First-principles data

P42/nmc tetragonal HfO₂ containing 12.5% yttrium and 12.5% tantalum on the metal sites, fully relaxed, single Hf₂₄Y₄Ta₄O₆₄ SQS | DFT-r2SCAN (remark: not checked against measurements) | calculated bandgap energy (counting any defect levels): 4.29 eV
antipolar orthorhombic (Pbca) Hf0.25Zr0.75O2 with uncompensated vacancies on 1.56% of the O sites, stress-free, one quasi-random Zr24Hf8O63 cell | DFT-r2SCAN (remark: not checked against measurements) | calculated bandgap energy (counting any defect levels): 1.72 eV
wurtzite-structure AlN with 16.7% of its cation sites occupied by B, (0001) film, -3% biaxial strain, one Al₄₀B₈N₄₈ SQS | r2SCAN+rVV10 (remark: the same calculation in HSE06 missed its lab check) | calculated bandgap energy (counting any defect levels): 4.78 eV
monolayer of GeS isostructural with SnS, with +1% biaxial strain applied, after relaxing an initially polar structure | HSE06 on r2SCAN+rVV10 geometries (remark: not checked against measurements) | calculated bandgap energy: 2.47 eV
dual cation-doped m-HfO₂ (P21/c) with Y on 12.5% and Ti on 6.25% of cation sites and charge-compensating vacancies on 3.12% of O sites, fully relaxed, single Hf₂₆Y₄Ti₂O₆₂ SQS | DFT-HSE06 (remark: not checked against measurements) | calculated bandgap energy (counting any defect levels): 4.57 eV
Hf₀.₅Zr₀.₅O₂ (Pca2₁), coherent with the (111) plane of the polar phase at +2% biaxial strain, in its own most stable orientation, one SQS supercell (Hf₁₆Zr₁₆O₆₄) | HSE06 on r2SCAN+rVV10 geometries (remark: not checked against measurements) | calculated bandgap energy: 5.65 eV
Pca2₁ Hf₀.₅Zr₀.₅O₂ with 6.25% Ge on the cation sites, ε = -1% (biaxial), (001) film, Hf₁₅Zr₁₅Ge₂O₆₄ SQS supercell, uniform P reversal, oxygen moving across the cation planes via a Pbcm structure | HSE06 on r2SCAN+rVV10 geometries | calculated bandgap energy (at the transition state): 5.28 eV
wurtzite Al₀.₇₅Sc₀.₂₅N:Hf with 6.25% cation-site substitution and 2.08% of cation sites vacant for charge compensation, (0001) film, -1% biaxial strain, one Al₃₂Sc₁₂Hf₃N₄₈ SQS | DFT-PBEsol (remark: the same calculation in HSE06 missed its lab check) | calculated bandgap energy (counting any defect levels): 2.49 eV
polar orthorhombic Hf₀.₅Zr₀.₅O₂ (space group Pca2_1) with 3.12% of the cations replaced by Ga and 1.56% of the anions replaced by F, unstressed, one Zr₁₆Hf₁₅GaO₆₃F SQS, uniform polarization inversion, polar → tetragonal → reversed polar | HSE06 on r2SCAN+rVV10 geometries | calculated bandgap energy (at the transition state): 5.94 eV
layered hexagonal (held flat) AlN with In on 16.7% of the cation sites, clamped to the wurtzite phase's (0001) plane at -3% biaxial strain, one quasi-random Al40In8N48 cell | DFT-PBEsol (remark: the same calculation in HSE06 missed its lab check) | calculated bandgap energy (counting any defect levels): 1.76 eV
dual cation-doped m-ZrO₂ (P21/c) with La on 6.25% and Y on 6.25% of cation sites and charge-compensating vacancies on 3.12% of O sites, fully relaxed, single Zr₂₈La₂Y₂O₆₂ SQS | DFT-HSE06 (remark: not checked against measurements) | calculated bandgap energy (counting any defect levels): 5.35 eV
Pca2₁ Hf₀.₅Zr₀.₅O₂ with 12.5% Sn on the cation sites, fully relaxed, single Hf₁₄Zr₁₄Sn₄O₆₄ SQS | DFT-PBEsol (remark: not checked against measurements) | calculated bandgap energy (counting any defect levels): 3.61 eV
wurtzite-structure Ga₀.₇₅Sc₀.₂₅N with 12.5% of its cation sites occupied by Y, fully relaxed, single Ga₃₀Sc₁₂Y₆N₄₈ SQS | HSE06 on r2SCAN+rVV10 geometries (remark: this method missed its lab check) | calculated bandgap energy (counting any defect levels): 3.41 eV
HfO₂ in the centrosymmetric orthorhombic Pbcn structure with aluminum and scandium substituting for 6.25% and 6.25% of the cations, respectively, and charge-balancing vacancies at 3.12% of the oxygen positions, fully relaxed, single Hf₂₈Al₂Sc₂O₆₂ SQS | HSE06 on r2SCAN+rVV10 geometries (remark: not checked against measurements) | calculated bandgap energy (counting any defect levels): 5.74 eV
Hf₀.₅Zr₀.₅O₂, non-polar orthorhombic phase (Pbcn), W on 12.5% and compensating vacancies on 6.25% of cation sites, fully relaxed, single Zr₁₄Hf₁₂W₄O₆₄ SQS | HSE06 on r2SCAN+rVV10 geometries (remark: not checked against measurements) | calculated bandgap energy (counting any defect levels): 4.11 eV
t-HfO₂ (P42/nmc), lattice-matched to the polar phase's (011) plane under -1% biaxial strain, in its own preferred orientation by energy | HSE06 on r2SCAN+rVV10 geometries (remark: not checked against measurements; the tetragonal cell is distorted, and is tetragonal only on average) | calculated bandgap energy: 5.79 eV
wurtzite-phase GaN, (0001) layer biaxially strained by +2% | HSE06 on r2SCAN+rVV10 geometries (remark: this method missed its lab check) | calculated bandgap energy: 3.00 eV
wurtzite GaN with Ca on 16.7% of the cation sites and Hf on 16.7% of the cation sites, (0001) film at +2% biaxial strain, one quasi-random Ga32Ca8Hf8N48 cell | r2SCAN+rVV10 (remark: the same calculation in HSE06 missed its lab check) | calculated bandgap energy (counting any defect levels): 1.58 eV
O-deficient orthorhombic Pca2_1 Hf₀.₅Zr₀.₅O₂ with uncompensated vacancies on 1.56% of the O sites, (111) film, -2% biaxial strain, one Hf₁₆Zr₁₆O₆₃ SQS | HSE06 on r2SCAN+rVV10 geometries (remark: not checked against measurements) | calculated bandgap energy (counting any defect levels): 2.37 eV
orthorhombic antipolar ZrO₂ (space group No. 61, Pbca) containing cerium on 18.8% of its cation sites, fully relaxed, single Zr₂₆Ce₆O₆₄ SQS | HSE06 on r2SCAN+rVV10 geometries (remark: not checked against measurements) | calculated bandgap energy (counting any defect levels): 3.89 eV
Pca2₁ HfO₂ with 3.12% Sr on cation sites, compensated by vacancies on 1.56% of O sites, coherent with the (111) plane of the polar phase at -2% biaxial strain, in its own most stable orientation, one SQS supercell (Hf₃₁SrO₆₃) | HSE06 on r2SCAN+rVV10 geometries (remark: not checked against measurements) | calculated bandgap energy (counting any defect levels): 5.30 eV
orthorhombic antipolar Hf₀.₅Zr₀.₅O₂ (space group No. 61, Pbca) containing silicon on 6.25% of its cation sites, coherent with the (111) plane of the polar phase at +2% biaxial strain, in its own most stable orientation, one SQS supercell (Hf₁₅Zr₁₅Si₂O₆₄) | HSE06 on r2SCAN+rVV10 geometries (remark: not checked against measurements) | calculated bandgap energy (counting any defect levels): 5.19 eV
wurtzite AlN with 16.7% Zn and 16.7% Si on the cation sublattice, (0001) film, +3% biaxial strain, one Al₃₂Zn₈Si₈N₄₈ SQS | DFT (LDA) (remark: the same calculation in HSE06 missed its lab check) | calculated bandgap energy (counting any defect levels): 2.61 eV
O-deficient orthorhombic Pca2_1 ZrO₂ with uncompensated vacancies on 3.12% of the O sites, zero stress, Zr₃₂O₆₂ supercell, homogeneous switching via Pbcm with O atoms crossing the cation planes | HSE06 on r2SCAN+rVV10 geometries | calculated bandgap energy (at the transition state): 2.47 eV
(Gd, Ti)-codoped Hf₀.₅Zr₀.₅O₂ in the antipolar Pbca structure (12.5% and 6.25% cation substitution, respectively, with compensating vacancies at 3.12% of O sites), fully relaxed, single Hf₁₃Zr₁₃Gd₄Ti₂O₆₂ SQS | DFT-r2SCAN (remark: not checked against measurements; 4f levels left out) | calculated bandgap energy (counting any defect levels): 3.15 eV
wurtzite GaN with substitutional Mg (2.08% of cations) and substitutional O (2.08% of anions), zero pressure, single Ga₄₇MgN₄₇O SQS realization, uniform (no nucleation or domain walls) switching through the layered hexagonal structure | HSE06 on r2SCAN+rVV10 geometries | calculated bandgap energy (at the transition state): 2.73 eV
Be-substituted m-phase ZrO₂ (P21/c) with a Be cation fraction of 3.12% and a compensating O-vacancy fraction of 1.56%, coherent with the (001) plane of the polar phase at +2% biaxial strain, in its own most stable orientation, one SQS supercell (Zr₃₁BeO₆₃) | HSE06 on r2SCAN+rVV10 geometries (remark: not checked against measurements) | calculated bandgap energy (counting any defect levels): 5.16 eV
Mg+Ta co-substituted GaN in the zinc blende structure (cation site fractions: Mg 33.3%, Ta 16.7%), fully relaxed, single Ga₂₄Mg₁₆Ta₈N₄₈ SQS | HSE06 on r2SCAN+rVV10 geometries (remark: this method missed its lab check) | calculated bandgap energy (counting any defect levels): 1.81 eV
monoclinic P21/c Hf₀.₅Zr₀.₅O₂ doped with 12.5% Ti on the cation sites, fully relaxed, single Hf₁₄Zr₁₄Ti₄O₆₄ SQS | r2SCAN+rVV10 (remark: not checked against measurements) | calculated bandgap energy (counting any defect levels): 3.34 eV
Mg+Ti co-substituted AlN in the zinc blende structure (cation site fractions: Mg 16.7%, Ti 16.7%), fully relaxed, single Al₃₂Mg₈Ti₈N₄₈ SQS | DFT (LDA) (remark: the same calculation in HSE06 missed its lab check) | calculated bandgap energy (counting any defect levels): 1.82 eV
antipolar orthorhombic (Pbca) ZrO2 with Gd on 6.25% of the cation sites and Nb on 6.25% of the cation sites, stress-free, one quasi-random Zr28Gd2Nb2O64 cell | HSE06 on r2SCAN+rVV10 geometries (remark: not checked against measurements; 4f levels left out) | calculated bandgap energy (counting any defect levels): 4.70 eV
tetragonal (P42/nmc) ZrO2 with Sc on 6.25% of the cation sites and compensating vacancies on 1.56% of the O sites, clamped to the polar phase's (111) plane at +3% biaxial strain, in its own lowest orientation, one quasi-random Zr30Sc2O63 cell | DFT-PBEsol (remark: not checked against measurements; the tetragonal cell is distorted, and is tetragonal only on average) | calculated bandgap energy (counting any defect levels): 3.77 eV